Calculated properties

Calculations on Y(BH4)3 [Fm-3c] with r2SCAN meta-GGA yield a K0 of 32 GPa.
Calculations on Mg₂Ni₃Sn₃ [P6₃/mcm, #193] with r2SCAN meta-GGA yield a R(450 nm) of 55 %, a R(550 nm) of 62 %, a R(633 nm) of 64 % and a R(650 nm) of 63 %.
Calculations on BaNi₃(P₂O₇)₂ [P2₁/c, #14] with r2SCAN+U yield a C44 of 51.9 GPa, a C55 of 59.8 GPa, a C66 of 56.8 GPa, a C15 of -5.0 GPa, a C25 of 11.7 GPa and a C35 of 4.0 GPa.
With r2SCAN meta-GGA, we obtain for LaScZn₂ [Fm3̄m, #225] a μ0M of 0.058 T and a spin polarization of the density of states at the Fermi level of 15 %.
With r2SCAN meta-GGA, we obtain for AgAu₂Zn₆ [C2/m, #12] an electronic density of states at the Fermi level N(EF) of 0.28 per eV per atom.
Calculations on C₈H₇N₃ [P2₁/c, #14] with r2SCAN+rVV10 yield an electron density-of-states effective mass of 6.2 m₀, an effective DOS Nc (T = 300 K) of 3.8e+20 cm^-3, a splitting between the lowest and second-lowest conduction bands of 0.00 eV, a mh* of 7.8 m₀, a hole density-of-states effective mass of 11 m₀ and an effective DOS Nv (T = 300 K) of 8.9e+20 cm^-3.
With r2SCAN meta-GGA, we obtain for Ti₁₄TaNb [Amm2, #38] an enthalpy of formation of 0.07 eV per atom.
Calculations on SrRhPtSi₂ [I4̄m2, #119] with r2SCAN meta-GGA yield a C11 of 182 GPa, a C12 of 54.8 GPa, a C13 of 73.4 GPa, a C33 of 130 GPa, a C44 of 86.0 GPa and a C66 of 13.3 GPa.